Simulation summary

crystal	functional	remark	reaction enthalpy at 298 K [eV]
reaction 2 AlH3(N(CH3)3)(g) + MoI4(g) → Mo(s) + 2 AlHI2(g) + 2 N(CH3)3(g) + 2 H2(g)	ωB97M(2) with measured sublimation enthalpies	the same calculation in ωB97M-V missed its lab check	-2.42